Calculated properties

## HZO (Pc, monoclinic), pair made of yttrium incorporated on the zirconium sublattice and fluorine incorporated on the oxygen sublattice, polar orthorhombic phase, Hf and Zr in alternate (001) planes, charge -1, spin 1/2, on the O site with 1 Hf and 2 Zr at a mean 2.11 Å, about C1 symmetry, nucleus: Zr with 6 O at 2.11 to 2.40 Å and 1 F at 2.19 Å, with the most spin
HSE06 results
remark: hardly checked against measurements for such a metal; this charge is never the stable one; much of the isotropic part may be the PAW potential's error; the isotropic part is numerically unsure by about 3 MHz; the orbital term is left out, and may be large; the isotropic part lacks core polarization
⁹¹Zr principal hyperfine coupling constant of smallest magnitude: 63.2 MHz
⁹¹Zr principal hyperfine coupling constant of intermediate magnitude: 92.0 MHz
A(⁹¹Zr) principal value (largest in magnitude): 115 MHz